Formula & Space group & System & Theory & Remark & Result \\
\hline
second intermediate in the aqueous cleavage of the Sc-N bond of ScCl2(H2O)-NHSc(OH)2(H2O) (a cluster model of ScN) by H2O2 (keeping its O-O bond) & - & 3 further explicit waters, etchant at 1 mol/L, a path on which the metal first binds the new group; at this point: with the bond whole and a new group other than water on the metal & B3LYP-D4/C-PCM & - & Sc–N_LG distance (LG: leaving group) 2.177 Å \\
oxygen monovacancy in the near-interface region of HfO$_{2}$/SiO$_{2}$ on (001) Si$_{0.75}$Ge$_{0.25}$ under Si-matched in-plane strain & - & located 1.3 Å into the amorphous SiO$_{2}$ film from interface 1, the upper (001) Si$_{0.75}$Ge$_{0.25}$ surface, bonded to 2 Si atoms & HISS & one site in one model; a metastable level in HSE06; not converged with the cell's size; the same calculation in HSE06 missed its lab check & E(+2/+1) − E$_{V}$, with E$_{V}$ of Si$_{0.75}$Ge$_{0.25}$ 0.23 eV \\
m-HfO$_{2}$ & - & (Ti$_{Hf}$–Zr$_{Hf}$) defect complex, charge +1, spin 1/2, about C1 symmetry, nucleus: O with 3 Hf at 2.03 to 2.19 Å, 2.76 Å from the atom with the most spin & r²SCAN on HSE06 geometries & the sign means little, as η is near 1 & oxygen-17 quadrupole coupling constant (QCC) -1.42 MHz \\
4H-SiC & P63mc & F on C's site next to a vacancy of Si, 4H polytype, charge -3, on the Si site with 4 C at 1.88 to 1.89 Å and the C site with 4 Si at 1.88 to 1.90 Å, atom: F with 1 Si at 1.62 Å, part of the defect & HSE06 ΔSCF on r²SCAN geometries & such values missed their lab check, which had only other elements & F 1s core-level shift with respect to F_C in the +1 charge state -3.35 eV \\
(101)-oriented alpha-cristobalite SiO$_{2}$ with 4.9 Q3 Si-OH surface sites per nm² & - & band of the Hf-O stretch of OH bonded to Al and Hf (mixed with the Al-O stretch of OH bonded to Al and Hf; one mode per cell) at the reacting site after the step Hf-O-H* + AlMe3 → Hf-O-AlMe2* + CH4 (earlier: HfCl4 binds at O-H and loses Cl as HCl, then H2O replaces the grafted group's Cl with OH, releasing HCl (three times)), 1.6 nm² surface cell & PBEsol & such values missed their lab check in r2SCAN+rVV10; the product may have lower forms & harmonic vibrational frequency 508 cm-1 \\
amorphous indium zinc oxide with an atomic In:Zn ratio of 1:1 & - & O atom (bonded to 1 In and 2 Zn; 2.55 Å from the defect) at an O vacancy with one H 3.6 Å away (charge -1; as H on metal; the missing O was bonded to 1 In and 3 Zn; the metals nearest to the vacant site are In at 2.0 Å, Zn at 2.1 Å, In at 2.4 Å, In at 2.6 Å and Zn at 3.1 Å) & HSE06 on r²SCAN geometries & such values missed their lab check; a learned potential made the glass; it may ionize in a larger cell; metals trap two of the electrons, and in HSE06 such forms are almost never as stable as charge +1 & C_Q(¹⁷O) -4.88 MHz \\
additional O atom in a-Cu$_{50}$Ta$_{50}$ & - & in one cell, at the highest saddle of the easiest endless path, with nearby atoms Ta 1.98, Cu 2.02, Ta 2.06, Ta 2.18, Ta 2.46 Å away, without zero-point energy & RPBE on rescaled r²SCAN geometries & not checked against measurements; for H in metallic glasses such barriers are mostly above the measured ones; a learned potential made the glass & per-atom permeation barrier with respect to gaseous triplet O$_{2}$ -1.55 eV \\
β-Si3N4(0001) with 6.0 NH2 and 6.0 NH per nm² & - & band of the N-H stretch of weakly hydrogen-bonded NH bonded to two Si (2 modes per cell) at the reacting site before the step N-H* + B2H6 → N-B2H5* + H2, 1.5 nm² cell & rev-vdW-DF2 & not checked against measurements & per-cell infrared absorption intensity for light polarized normal to the surface 25 km/mol \\